| formula | space group | system | method | result |
|---|---|---|---|---|
| monoclinic Zn-Sc-Pd compound Zn2ScPd2 | C2/m | lattice parameters set to Mg2ScPd2 values | BEEF-vdW | density of states within about 0.2 eV of the Fermi energy 0.535 states/eV per atom |
| rhombohedral NbAs (niobium arsenide) | R3m | - | r²SCAN | density of states within about 0.2 eV of the Fermi energy 0.560 states/eV per atom; mean Fermi speed 3.267 10⁵ m/s; direction-averaged Drude plasma frequency 3.533 eV; intraband plasma frequency ωp (E ∥ ab) 4.027 eV; unscreened plasma frequency along c 2.235 eV; mean ρ0 × λ over crystal directions 16.39 10⁻¹⁶ Ω m² |